Calculated properties

Q: What does PBE+D3 give for a substitutional tin impurity at the aluminum site (site 2 of 2) in Al5Ga2InN8 (P-42m, No. 111) (substitution level 1/10) (remark: doubtful: it includes the strain energy of another functional's geometry)?
A: The substitution energy E_sub is 5.24 eV.

Task: estimate the revPBE result for O substituting for N (next to 3 Si and 1 Zn) in ZnSiN2 (P3m1) (1 in 18) (remark: doubtful: it includes the strain energy of another functional's geometry).
Answer: substitution energy E_sub 0.02 eV

Task: estimate the PBE+D4 result for a substitutional iodine impurity at the chlorine site (site 2 of 2) in RbCsO6Cl2 (R3m, No. 160) (substitution level 1/6).
Answer: substitution energy E_sub 0.15 eV

Task: estimate the GGA-PBEsol result for a substitutional molybdenum impurity at the niobium site in bismuth niobate (BiNbO4) (P2/c, No. 13) (substitution level 1/4) (remark: doubtful: it includes the strain energy of another functional's geometry).
Answer: substitution energy E_sub 3.09 eV

Q: What does LDA give for a substitutional gallium impurity in diamond-cubic germanium (substitution level 1/32)?
A: The substitution energy E_sub is 0.14 eV.

Q: What does MACE-MPA-0 (machine-learned potential) give for a substitutional arsenic impurity at the tellurium site (site 1 of 4) in Sb4SeSTe4 (P1, No. 1) (substitution level 1/12)?
A: The substitution energy E_sub is 0.52 eV.

Q: What does rVV10 give for a substitutional selenium impurity at the sulfur site (site 3 of 4) in Mo3WS4Te4 (P3m1, No. 156) (substitution level 1/16)?
A: The substitution energy E_sub is 0.40 eV.

Task: estimate the SevenNet-0 (machine-learned potential) result for a substitutional oxygen impurity at the carbon site in hafnium carbide (HfC) (I4/mmm, No. 139) (+0.5% (001) epitaxial strain, dopant fraction 1/16).
Answer: substitution energy E_sub -3.91 eV

Q: What does PET-OMAD-S (machine-learned potential) give for Hg substituting for Ga (site 2 of 3) in InGa3Sb4 (R3m) (1 in 12)?
A: The substitution energy E_sub is 0.71 eV.

Q: What does optB88-vdW give for a substitutional aluminum impurity at the lead site in TiHfPb2O6 (P4mm, No. 99) (substitution level 1/8) (remark: doubtful: it includes the strain energy of another functional's geometry)?
A: The substitution energy E_sub is -0.58 eV.

Task: estimate the GGA-PBEsol result for Sb substituting for Sn (site 2 of 2) in SnGe4 (Cm) (1 in 6).
Answer: substitution energy E_sub 0.55 eV

Q: What does GGA-PBEsol give for a substitutional tin impurity at the aluminum site (site 1 of 4) in Al4PAs3 (R3m, No. 160) (+3% (0001) biaxial strain ({111} of the parent cubic lattice), 1 out of 16 replaced)?
A: The substitution energy E_sub is 1.38 eV.

Task: estimate the GGA-PBE result for Re substituting for W in C15 HfW2 (Fd-3m) (1 in 16).
Answer: substitution energy E_sub -0.54 eV

Task: estimate the GGA-PBE result for a substitutional nitrogen impurity at the carbon site (site 5 of 6) in TaSiC2 (P3m1, No. 156) (substitution level 1/18) (remark: doubtful: it includes the strain energy of another functional's geometry).
Answer: substitution energy E_sub -1.76 eV

Q: What does PET-MAD-S 1.6 (machine-learned potential) give for a substitutional tungsten impurity at the antimony site in famatinite (Cu3SbS4) (substitution level 1/4)?
A: The substitution energy E_sub is -0.85 eV.

Q: What does LDA give for Y substituting for Ca in CaHF (F-43m) (1 in 8) (remark: doubtful: it includes the strain energy of another functional's geometry)?
A: The substitution energy E_sub is 1.13 eV.